Computed values

formula & space group & case & method & remark & highest Γ-point phonon frequency [cm⁻¹] \\
\hline
CrSnO$_{2}$ & P6$_{3}$/mmc, hexagonal & biaxially strained by -0.75% in the (11$\bar{2}$0) plane & PET-OMat-S (machine-learned potential) & without LO-TO splitting & 590 \\
SrHg$_{2}$In$_{2}$ & I4/mmm, tetragonal & - & DFT-PBEsol & without LO-TO splitting & 129 \\
KAgSe & P4/nmm, tetragonal & - & DFT-r2SCAN & without LO-TO splitting & 146 \\
Mg$_{2}$AuAg & I$\bar{4}$m2, tetragonal & - & PET-OMAD-S (machine-learned potential) & without LO-TO splitting & 292 \\
NbTe (niobium monotelluride) & P$\bar{6}$m2, hexagonal & - & MACE-MPA-0 (machine-learned potential) & without LO-TO splitting & 184 \\
Ru$_{3}$Pt$_{2}$Ni & P4/mmm, tetragonal & biaxially strained by +1.5% in the (100) plane & DFT-r2SCAN & without LO-TO splitting & 234 \\
WTiSiN & Pmm2, orthorhombic & - & PET-MAD-S 1.6 (machine-learned potential) & without LO-TO splitting & 582 \\
ordered Ta$_{0.5}$Nb$_{0.5}$Ru$_{2}$Ir & I4/mmm, tetragonal & lattice parameters set to TaNbRu$_{4}$Ni$_{2}$ values & DFT-r2SCAN & without LO-TO splitting & 280 \\